Task: estimate the r2SCAN+rVV10 result for CaBi<sub>2</sub>HgO<sub>4</sub> [P4/mmm].
Answer: magnetic moment per atom 0.00 μB/atom

Task: estimate the HSEsol result for MgAl<sub>2</sub>Se<sub>4</sub> [P3m1].
Answer: calculated smallest valence-to-conduction band separation at the same k-point 0.90 eV, calculated density 4.13 g/cm3 and energy above the lowest-energy combination of other phases 40 meV/atom

Q: What does DD-r2SCANH with spin-orbit coupling give for LiBaAuC4 [C2]?
A: The minimum direct energy gap less the fundamental gap with the dielectric-dependent hybrid DD-r²SCANH is 0.07 eV.

Task: estimate the r2SCAN+rVV10 result for Cs4IrSbCl12 [P4/mmm].
Answer: volume 29.2 Å³/atom

Q: What does r2SCAN+rVV10 give for ZnIn2S4 [R-3m] (no spin)?
A: The formation energy per atom is -0.73 eV atom⁻¹.

Q: What does DFT (r2SCAN) give for Mg<sub>3</sub>Tc<sub>2</sub>H<sub>15</sub> [R3]?
A: The formation energy per atom is -0.12 eV atom⁻¹.

Q: What does r2SCAN linear response, Monte Carlo give for Sr2Cu2CoO2Se2 [I4/mmm]?
A: The antiferromagnetic ordering temperature T_N from linear-response exchange parameters is 136 K.

Task: estimate the DFT (r2SCAN) result for BaCuO2 [Cmcm].
Answer: formation energy per atom -1.86 eV atom⁻¹

Task: estimate the HISS result for Cu<sub>3</sub>Mg<sub>4</sub>HfO<sub>12</sub> [Im-3].
Answer: calculated HISS band gap 2.18 eV and calculated smallest vertical gap relative to the band gap E<sub>g</sub>, both from HISS 0.10 eV

Task: estimate the r2SCAN+U result for KMnCl<sub>3</sub> [Pnma].
Answer: calculated density 2.68 g/cm3 and energy above the lowest-energy combination of other phases 5 meV/atom
Experimentally, KMnCl3 (tetragonal perovskite) has a density of 2.67 g/cm³ (flotation in toluene).

Q: What does r2SCAN+rVV10 give for Ba<sub>4</sub>CaCdBi<sub>4</sub> [I222]?
A: The bulk modulus is 30 GPa.

Task: estimate the DFT (r2SCAN) result for ScMnP [P-62m].
Answer: calculated density 4.72 g/cm3, energy above the lowest-energy combination of other phases 24 meV/atom, cohesive energy 4.65 eV atom⁻¹ and total DOS at the Fermi energy 0.32 per eV per atom

Q: What does r2SCAN+D4 give for B2H2S3 [P-1]?
A: The calculated density is 1.83 g/cm3 and the energy above the lowest-energy combination of other phases is 99 meV/atom.

Q: What does DFT-PBE give for GaSeCl [Pnnm]?
A: The volume is 30.6 Å³/atom.

Task: estimate the DFT (r2SCAN) result for CaLaMn<sub>2</sub>O<sub>6</sub> [P2<sub>1</sub>/m].
Answer: formation energy per atom -2.84 eV atom⁻¹

Q: What does DD-RSH-CAM give for KMgH<sub>3</sub> [Pm-3m]?
A: The calculated minimum direct energy gap less the fundamental gap with the dielectric-dependent range-separated hybrid DD-RSH-CAM is 2.39 eV.

Task: estimate the DFT-PBE result for Cu2BeAl2S5 [C222].
Answer: magnetic moment per atom 0.00 μB/atom

Q: What does r2SCAN+U give for RuVO<sub>5</sub> [Cmc2<sub>1</sub>]?
A: The magnetic moment per atom is 0.00 μB/atom.

Q: What does r2SCAN+D3 give for Ca<sub>2</sub>(OH)<sub>4</sub>·3H<sub>2</sub>O [C2]?
A: The calculated density is 1.97 g/cm3 and the energy above the lowest-energy combination of other phases is 13 meV/atom.

Q: What does DFT (r2SCAN) give for LiTaTeO6 [P-421m]?
A: The magnetic moment per atom is 0.00 μB/atom.

Q: What does r2SCAN+D4 give for PCl<sub>4</sub> [Cm]?
A: The calculated density is 1.95 g/cm3 and the energy above the lowest-energy combination of other phases is 47 meV/atom.

Q: What does r2SCAN+U give for RbCuMnF6 [P-1]?
A: The volume is 15.1 Å³/atom.

Task: estimate the r2SCAN+rVV10 result for Fe<sub>2</sub>CoIr [P4/mmm].
Answer: formation energy per atom -0.18 eV atom⁻¹

Q: What does the RPA on formation and cohesion (on PBE's orbitals) give for L12 TiPt<sub>3</sub>?
A: The E<sub>f</sub> (RPA) is -0.89 eV atom⁻¹.